{"compound": "Fe2Ca3O5Cl2", "space_group": "No. 139", "method": "r²SCAN+U+rVV10", "bulk modulus [GPa]": 86}
{"compound": "RhNiMg2Sb2", "space_group": "No. 72", "method": "DFT-r2SCAN", "interband ε2 (3 eV)": 9.8, "interband ε2 (5 eV)": 7.4}
{"compound": "Ga5In2Ag4", "space_group": "No. 71", "method": "DFT-r2SCAN", "unscreened plasma energy of free electrons [eV]": 5.69, "least unscreened plasma energy over polarisations [eV]": 5.33, "lowest plasmon [eV]": 11.70, "plasmonic quality −ε1/ε2 at 633 nm": 1.2, "sunlight absorbed by an opaque piece [%]": 19, "daylight through a 10 nm film [%]": 14}
{"compound": "SnCoCeH2", "space_group": "No. 194", "method": "DFT-r2SCAN", "field gradient Vzz (Co) [×10²¹ V/m²]": 0.33, "field gradient's asymmetry (Co)": 0.91, "quadrupole coupling size (Co) [MHz]": 3.37, "highest NQR line (Co) [MHz]": 0.658, "field gradient Vzz (Sn) [×10²¹ V/m²]": 24.5, "field gradient's asymmetry (Sn)": 0.01}
{"compound": "Zr2Co2Au", "space_group": "P4/mbm", "method": "DFT-r2SCAN", "bulk modulus [GPa]": 147}
{"compound": "NaPuTe2", "space_group": "R-3m", "method": "r²SCAN+rVV10", "site moments (Pu) [μB]": 4.96, "site moments (Te) [μB]": -0.08}
{"compound": "Sr2PdRhO6", "space_group": "C2/m", "method": "r²SCAN + SOC", "orbital moments (spins along [0.51 −0.01 1], Rh) [μB]": 0.034, "orbital moments (spins along [−0.03 1 0.04], Rh) [μB]": 0.068}
{"compound": "CdK6O4", "space_group": "No. 186", "method": "DFT-r2SCAN", "hole mass (along c) [m_e]": 17}
{"compound": "Np2CeK3S6", "space_group": "No. 12", "method": "r²SCAN+rVV10 shifted to the HSE06 gap", "refractive index at 589 nm (perpendicular to the ab plane)": 2.15, "refractive index at 589 nm (at 12° from a)": 2.99, "refractive index at 589 nm (at 12° from b)": 2.99}
{"compound": "Ca2Ni3GaGe4", "space_group": "P-4m2", "method": "DFT-r2SCAN", "electrons per atom (filled shells, Ge 4s)": 1.5, "band centre from the Fermi level (filled shells, Ge 4s) [eV]": -8.93, "electrons per atom (filled shells, Ge 4p)": 3.2, "band centre from the Fermi level (filled shells, Ge 4p) [eV]": -3.35}
{"compound": "AlCu2Ni3", "space_group": "No. 164", "method": "DFT-r2SCAN", "plasma frequency [eV]": 3.75, "rms Fermi velocity [×10⁵ m/s]": 3.16, "resistivity times mean free path [×10⁻¹⁶ Ω m²]": 13.6, "lowest plasma frequency [eV]": 3.59, "highest plasma frequency [eV]": 4.05, "resistivity times mean free path along best axis [×10⁻¹⁶ Ω m²]": 13.0}
{"compound": "AgY6Ge2S14", "space_group": "No. 1", "method": "DFT-r2SCAN", "electron density of states mass [m_e]": 9.4, "effective density of conduction states at 300 K [per cm³]": 7.2e+20, "distance to the next conduction band of its spin [eV]": 1.89, "hole mass [m_e]": 4.3, "hole density of states mass [m_e]": 5.7, "effective density of valence states at 300 K [per cm³]": 3.4e+20}
{"compound": "CeNa2Sb2S6", "space_group": "No. 12", "method": "r²SCAN+rVV10", "field gradient Vzz (Na) [×10²¹ V/m²]": 0.27, "field gradient's asymmetry (Na)": 0.36, "quadrupole coupling size (Na) [MHz]": 0.690, "highest NQR line (Na) [MHz]": 0.352, "field gradient Vzz (Sb) [×10²¹ V/m²]": 4.07, "field gradient's asymmetry (Sb)": 0.19}
{"compound": "Cu2NaO2", "space_group": "No. 62", "method": "DFT-r2SCAN", "distance to the next valence band of its spin [eV]": 0.00}
{"compound": "Ti5Te8", "space_group": "No. 12", "method": "r²SCAN+rVV10", "elastic constant (C44) [GPa]": 32.1, "elastic constant (C55) [GPa]": 39.2, "elastic constant (C66) [GPa]": 44.3, "elastic constant (C15) [GPa]": -3.5, "elastic constant (C25) [GPa]": -8.2, "elastic constant (C35) [GPa]": 6.0}
{"compound": "Pt4TiZr2Sb4", "space_group": "No. 121", "method": "DFT-r2SCAN", "mean Bader basin volume (Zr) [Å³]": 14.2, "mean Bader basin volume (Ti) [Å³]": 10.8, "mean Bader basin volume (Pt) [Å³]": 26.2, "mean Bader basin volume (Sb) [Å³]": 26.1}